O vacancy with added F near the amorphous HfO2/amorphous InGa3Zn2O8 interface, 5.8 Å into the amorphous HfO2 from interface 1 by HSE06 (remark: one site in one model; a lower structure may be missing; not checked against measurements) → binding energy of F relative to a free F atom (positive if bound), Fermi level at the VBM of amorphous InGa3Zn2O8 2.20 eV, detachment energy of fluorine as a free atom when the Fermi level lies at midgap of amorphous InGa3Zn2O8 3.63 eV, E_bind of F (isolated-atom reference, positive = stable against loss of the atom), EF at the amorphous InGa3Zn2O8 CBM 5.06 eV
Si–C scission (cluster: Si(OSiH3)(OH)2-CH3, model for: low-k OSG, etchant: aq. HF2⁻), 3 further explicit waters, etchant at 1 mol/L, associative path by LC-ωPBE-D3(BJ)/SMD//B3LYP-D4 (remark: this method missed its lab check) → maximum Gibbs energy rise from the reactants or any minimum to a later transition state at 25 °C 159.6 kJ mol⁻¹, log₁₀(k_TST/s⁻¹) per bond (25 °C, [etchant] = 1 M) -15.2
W(110) at a terrace loading of 3.5 F/nm², etch step *WO2F + *F → WO2F2(g) (the W is an adatom, and takes F from the terrace), 1.13 nm² cell by r2SCAN+rVV10 (remark: not checked against measurements; other bonds change too) → net reaction energy after product desorption 4.51 eV, surface reaction energy before product desorption 0.12 eV, desorption energy (E_des) of the gas-phase product 4.39 eV
amorphous InGaZnO_x (In/Ga/Zn molar ratio 10/1/1), In atom (neighbours O at 2.06, 2.12, 2.13, 2.19 and 2.24 Å; nearest metal In at 3.23 Å; 2.27 Å from the defect) at an O vacancy (charge +2; the missing O was bonded to 3 In and 1 Zn; nearest metals Zn at 2.3 Å, In at 2.3 Å, In at 2.4 Å, In at 2.7 Å and Zn at 3.1 Å) by r2SCAN (remark: such values missed their lab check, which had only other elements; a learned potential made the glass; the sign means little, as η is near 1) → QCC C_Q for In-115 95 MHz, asymmetry parameter of the nuclear quadrupole interaction 0.99
gas-phase reaction SiCl2(CO) → SiCl2 + CO by ωB97M(2)//PBE0-D3(BJ) (remark: not checked against measurements) → bond dissociation enthalpy at 298 K -8.2 kJ mol⁻¹
amorphous InGaZnO4 (cooled at 3 K/ps), O atom (neighbours Ga at 1.80 Å (which has 3 O), Ga at 1.87 Å (4 O), In at 2.37 Å (5 O); 2.24 Å from the defect) at an O vacancy (charge +1; the missing O was bonded to 2 In, 1 Ga and 1 Zn; nearest metals Ga at 1.6 Å, Zn at 2.0 Å, In at 2.1 Å, In at 2.5 Å and Zn at 3.3 Å) by HSE06 on r2SCAN geometries (remark: a learned potential made the glass; this form is never the stable one in HSE06) → l = 0 component of the spin population in the atom's PAW augmentation sphere 0.005 electrons, p-electron spin moment of the atom within its PAW sphere 0.058 electrons
second transition state in the aqueous oxidation of the Si-H bond of Si(SiH3)2(OH)-H (a cluster model of silicon) by HO2⁻, 3 further explicit waters, etchant at 1 mol/L, multistep oxidation; at this point: H-O forms, Si-H breaks, O-O breaks and H transfer by ωB97M-V/SMD//B3LYP-D4 → WBI(Si–H_leaving) 0.53, net atomic charge of the silicon centre from intrinsic atomic orbitals 0.89 e, IAO charge on the leaving H -0.18 e
gas-phase reaction Al(N(CH3)2)2Cp → Al(N(CH3)2)2 + Cp by PBE0-D3(BJ) (remark: not checked against measurements) → ΔrH(298 K) 312.0 kJ mol⁻¹, reaction entropy ΔS at T = 298 K and p = 1 bar 203 J/(mol K)
otherwise clean (10-10)-oriented GaN surface, reaction Cl* + H* → HCl(g) (recombinative desorption) at two top atoms that surface each other across a trough (Ga-Cl and N-H), 1.32 nm² cell by HSE06-D3(BJ)//r2SCAN+rVV10 (remark: not checked against measurements) → reaction energy including product desorption 2.95 eV
amorphous In-Ga-Zn oxide (In:Ga:Zn = 1:1:2), O atom (bonded to 2 In, 1 Ga and 1 Zn; 3.72 Å from the defect) at interstitial H (charge +1; as a hydroxyl; nearest metals Zn at 2.3 Å, In at 2.5 Å, Zn at 2.6 Å, In at 2.7 Å and Zn at 3.2 Å) by r2SCAN (remark: such values missed their lab check; a learned potential made the glass) → nuclear quadrupole coupling constant C_Q of ¹⁷O 2.83 MHz, asymmetry parameter of the nuclear quadrupole interaction 0.51
amorphous InGaZnO_x (In/Ga/Zn molar ratio 1/2/1), In atom (with a share of the trapped electrons; neighbours O at 2.14, 2.19, 2.41 and 2.44 Å; nearest metal Ga at 2.98 Å; 1.62 Å from the defect) at an O vacancy (charge 0; the missing O was bonded to 1 In and 2 Ga; nearest metals In at 1.6 Å, Ga at 1.7 Å, Ga at 2.9 Å, In at 3.1 Å and Zn at 3.4 Å) by HSE06 on r2SCAN geometries (remark: such values missed their lab check, which had only other elements; a learned potential made the glass; includes a lasting rearrangement of the glass; the sign means little, as η is near 1) → QCC C_Q for In-115 375 MHz, asymmetry parameter of the nuclear quadrupole interaction 0.99
gas-phase reaction Ti(OMe)3(OiPr) → Ti(OMe)2(OiPr) + OMe by PBE0-D3(BJ) (remark: not checked against measurements) → bond dissociation enthalpy at 298 K 372.3 kJ mol⁻¹, reaction entropy ΔSr (298 K, 1 bar) 190 J/(mol K)
aqueous conversion of [Bi(C3H4N2)(OH)(H2O)4]²⁺ (pentagonal pyramidal, singlet, ligand bound by 1 ring N, protonated at ring N) to [Bi(C3H4N2)(OH)(H2O)5]²⁺ (pentagonal bipyramidal, singlet, ligand bound by 1 ring N, protonated at ring N), balanced by liquid water; ligand, in any protonation state: pyrazole by ωB97M-V/SMD//B3LYP-D4 with 12 explicit outer waters and a learned potential's vibrations (remark: not checked against measurements; unsure by about 10 kJ/mol) → standard ΔG at 25 °C 12.0 kJ mol⁻¹
Mo2N (dimolybdenum nitride) (I41/amd), free-standing 0.37 nm thick (101) film, 6 atomic layers, both faces Mo-terminated and cut 0.94 Å above the next Mo/N layer, 300 K, current along [010] by RPBE on rescaled r2SCAN geometries (remark: not checked against measurements) → ballistic electrical conductance per unit transverse length 3.11 G₀/nm, conductance per unit cross-section in the ballistic limit 0.639 ×10¹⁵ S/m², specific ballistic conductance (G/A) divided by its bulk value 0.692, relative conductivity σ/σ_bulk (constant-τ approximation, same τ for both) 0.474, G↑/(G↑ + G↓) in the ballistic limit (↑ = majority spin) 38 %
Mo(110)-(2×1)-O (θ = 1/2, 3-fold hollow sites), surface Mo atom (bonded to O and 10 Mo, and to Cl of the adsorbate; 1.1 Å below the adsorbate-free surface's top heavy atom; one of 4 alike) beside reacted TiCl4 (split into Cl2Ti (on Mo and O) and 2 × Cl (on Mo)), coverage 0.89 per nm² by r2SCAN ΔSCF on r2SCAN+rVV10 geometries (remark: its lab check passed, but had no case like this; other products may be lower) → molybdenum 3d5/2 electron binding energy below the Fermi level after calibration against a single experimental peak 228.15 eV, molybdenum 3d5/2 core-electron binding energy shift (ΔCEBE) from the same level in the substrate 0.25 eV, initial-state term of ΔEB(Mo 3d5/2) relative to the substrate line 0.32 eV, final-state component of the Mo 3d5/2 CLS (referenced to the substrate line) -0.07 eV
strontium-doped Hf0.5Zr0.5O2 in the polar Pca2_1 phase, Sr on 9.38% of cation sites with compensating V_O on 4.69% of O sites, stress-free, one quasi-random Zr15Hf14Sr3O61 cell, single domain, axis 1 the long one and 3 along the polarization as counted from fluorite by PBEsol (remark: not checked against measurements) → C11 300 GPa, C22 326 GPa, C33 335 GPa, C23 121 GPa, C13 114 GPa, C12 128 GPa
decomposition of adsorbed Ir(CO)3 to adsorbed Ir(CO)2 and adsorbed CO on Al/Ir-terminated IrAl(110) by harmonic transition-state theory on r2SCAN+rVV10//rev-vdW-DF2 (remark: the same calculation in rev-vdW-DF2 missed its lab check on barriers) → log10 of the forward rate constant in s⁻¹ at 200 °C 11.7, log10 of the forward rate constant in s⁻¹ at 300 °C 11.9, log10 of the forward rate constant in s⁻¹ at 400 °C 12.0, log10(k_rev/s⁻¹) at 300 °C, per site at unit coverages 5.7
isolated V⁰–V⁰ atom pair, lowest electronic state found, relative to the separate atoms by scalar-relativistic PBE0 (remark: not checked against measurements) → interaction potential at an internuclear distance of 0.2 Å 9951.0 eV, interaction potential at an internuclear distance of 0.25 Å 6178.4 eV, interaction potential at an internuclear distance of 0.3 Å 3975.6 eV, interaction potential at an internuclear distance of 0.35 Å 2656.3 eV, interaction potential at an internuclear distance of 0.4 Å 1849.7 eV, interaction potential at an internuclear distance of 0.45 Å 1339.8 eV
hcp zinc, r2SCAN structure by LAK + Boltzmann transport with a constant mean free path (remark: the same calculation in r2SCAN missed its lab check) → Hall carrier density at 295 K from the absolute value of the average Hall coefficient 3.93 ×10²² cm⁻³, 295 K Hall mobility per nm of MFP 1.62 cm2/V·s
alpha-aluminum oxide, substitutional Au on the Al site, charge +2, no free-carrier scattering, 1e20 defects/cm³ by PBEsol (partly with r2SCAN force constants) + T-matrix and Boltzmann transport (remark: the same calculation in r2SCAN missed its lab check on dopants that give free carriers; the defect's scattering is probably a little low) → mean phonon-defect scattering rate τ⁻¹ at 2 THz from the force-constant perturbation VK alone 0.52 ns⁻¹, mean phonon-defect scattering rate τ⁻¹ at 3 THz from the force-constant perturbation VK alone 2.8 ns⁻¹, mean phonon-defect scattering rate τ⁻¹ at 4 THz from the force-constant perturbation VK alone 8.7 ns⁻¹, mean phonon-defect scattering rate τ⁻¹ at 6 THz from the force-constant perturbation VK alone 48 ns⁻¹, mean phonon-defect scattering rate τ⁻¹ at 8 THz from the force-constant perturbation VK alone 82 ns⁻¹, mean phonon-defect scattering rate τ⁻¹ at 12 THz from the force-constant perturbation VK alone 140 ns⁻¹
Si(110), with one H on each top Si atom versus amorphous SiO2 with 4.1 OH per nm², initial uptake of PH3 with no inhibitor, precursor at 10 Pa by transition-state theory on rev-vdW-DF2//r2SCAN+rVV10 (no better than guessing on published processes) (remark: this method missed its lab check on sticking probabilities; first steps on ideal surfaces, not a film's selectivity; one patch of a glass that a learned potential made; the limits are for a further step that takes 1 s or no time; the slab has a lower form; this approach missed its lab check on selectivity) → lower limit of log10 of the uptake rate on H-terminated Si(110) over that on SiO2 (400 °C) 0.3, lower limit of log10 of the uptake rate on H-terminated Si(110) over that on SiO2 (500 °C) 0.3, lower limit of log10 of the uptake rate on H-terminated Si(110) over that on SiO2 (600 °C) 0.4, upper limit of log10 of the uptake rate on H-terminated Si(110) over that on SiO2 (400 °C) 5.9, upper limit of log10 of the uptake rate on H-terminated Si(110) over that on SiO2 (500 °C) 5.3, upper limit of log10 of the uptake rate on H-terminated Si(110) over that on SiO2 (600 °C) 4.9
initially bare Ir(100), after adsorbing 20.4 H per nm², removal of one surface atom as Ir(g), 1.18 nm² cell by RPBE//r2SCAN+rVV10 (remark: not checked against measurements; an upper bound) → lowest removal energy found among the sites, with any ligands supplied by the surface 7.49 eV
amorphous form of In2O3, In atom (bonded to 5 O; 3.93 Å from the defect) at an O vacancy (charge 0; the missing O was bonded to 4 In; nearest metals In at 1.8 Å, In at 2.0 Å, In at 2.6 Å, In at 3.0 Å and In at 3.7 Å) by r2SCAN (remark: such values missed their lab check, which had only other elements; a learned potential made the glass; it may ionize in a larger cell) → QCC C_Q for In-115 -248 MHz, asymmetry parameter of the nuclear quadrupole interaction 0.83
hexagonal boron nitride, substitutional P on the B site by r2SCAN+rVV10 with HSE06 band edges → most positive stable charge 2 e, lowest stable charge state q 0.00 e